Simulation summary

HSE06 on r2SCAN geometries gives an H atom (of a hydroxyl; nearest O at 0.975 and 1.91 Å; its O has Ga at 1.83 Å (which has 4 O), Zn at 2.01 Å (4 O)) at interstitial H (charge -1; as a hydroxyl; nearest metals Ga at 2.3 Å, Zn at 2.4 Å, In at 2.6 Å, Zn at 2.9 Å and In at 3.0 Å) in amorphous InGaZnO4 of low density (4.75 g/cm³) (remark: such values missed their lab check, which had only other elements; a learned potential made the glass; metals trap two of the electrons, and in HSE06 such forms are almost never as stable as charge +1) a C_Q (e²qQ/h) of ²H of 0.266 MHz and a η (EFG) of 0.05.
optB88-vdW on rev-vdW-DF2 geometries gives an ordered monolayer of the amine C8H19N (R-NH2 → RNH2*, R = octyl) on adsorbate-free monoclinic HfO$_{2}$(001) surface (grafting density 2.53 molecules/nm², 2 per simulation cell) (remark: this kind of calculation missed its lab check; such changes were mostly too negative; includes a rearrangement of the surface) a work function change upon coating (vacuum level shift, no band bending) of -1.81 eV.